When YAlO3 (space group Pmc21) is calculated with PBEsol (remark: doubtful), the directionally averaged hole effective mass (harmonic mean) is 0.946 m_e.
We ran MS-PBEl on neutral interstitial calcium in Ag2Al9Ca3 (space group C2/m) (28 atoms per supercell) and found that its electronic density of states near the Fermi level (within about 0.4 eV) is 0.335 states/eV per atom.
When neutral selenium on the antimony site (site 1 of 2) in K2Sb2SeTe3 (space group P1) (supercell size: 32 atoms, reference: pure elements) is calculated with MS1 (remark: doubtful: it includes the strain energy of another functional's geometry), the formation energy is 1.12 eV.
When Ge substituting for Al in AgAl (space group Fd-3m) (1 in 16) is calculated with PET-OMat-S (machine-learned potential), the ΔE_sub is 0.17 eV.